crystal	case	method	remark	result
a 3-atom Mg cluster on Mo(110), with half a layer of O in threefold hollows (2×1)	lowest form found, including any reaction with the surface	DFT-PBEsol	the same calculation in r2SCAN+rVV10 missed its lab check; it reacts with the surface, and a lower structure may well be missing	per-atom dissociation energy of the supported cluster into isolated adatoms 0.21 eV; excess energy per atom relative to the bulk metal -0.45 eV; E_b = (E_slab + n E_atom − E_cluster/slab)/n 2.17 eV
the (101) surface of rutile (P42/mnm) GeO2	with water at a chemical potential of -1.0 eV from a free molecule's energy at 0 K, lowest termination found	r2SCAN+rVV10	not checked against measurements	areal density of H2O 10.8 H2O per nm²